{"compound": "orthorhombic ZnCu2Pd6", "space_group": "Fmmm, no. 69", "method": "r2SCAN+rVV10", "volume [Å³ per atom]": 14}